Simulation summary

We ran r²SCAN on Mg3VIr4 (space group P4/mmm) and found that its maximum local spin magnetic moment μ_spin within a sphere is 0.53 μB.